Crystal	Space group	Case	Theory	Result
Co2Ge2Sn	P-3m1	-	HSEsol	density of states within about 0.2 eV of the Fermi level 0.348 states/eV per atom
SSe3Te2Ti3	P3m1	-	HSE06+D3(BJ)	density of states within about 0.2 eV of the Fermi level 0.236 states/eV per atom
Hf2InN	R-3m	-	HSE	density of states within about 0.2 eV of the Fermi level 0.313 states/eV per atom; mean Fermi velocity 5.463 10⁵ m/s; shear modulus (Hill average) 89.98 GPa; Young's modulus (Hill average) 225.6 GPa; elastic constant C11 300.1 GPa; elastic constant C12 65.27 GPa
C3Ti4	I4/mmm	-	HSE	density of states within about 0.2 eV of the Fermi level 0.277 states/eV per atom
TaIr2Cu	I4/mmm	-1.6% biaxial strain in the (001) plane	GGA-PBEsol	density of states within about 0.2 eV of the Fermi level 0.573 states/eV per atom; mean Fermi velocity 5.250 10⁵ m/s; energy relative to the unstrained cell 6.207 meV/atom; mean in-plane stress, positive in tension -4.560 GPa
GeInTe2	R-3m	-1% uniaxial strain parallel to [1-100]	vdW-DF3-opt1	density of states within about 0.2 eV of the Fermi level 0.426 states/eV per atom; mean Fermi velocity 7.280 10⁵ m/s
PbGe3Si	Imm2	on the lattice of SnGe3Si	r²SCAN	density of states within about 0.2 eV of the Fermi level 0.047 states/eV per atom
NbVW	I4mm	fixed VCrW cell	SCAN+rVV10	density of states within about 0.2 eV of the Fermi level 0.737 states/eV per atom; mean Fermi velocity 6.074 10⁵ m/s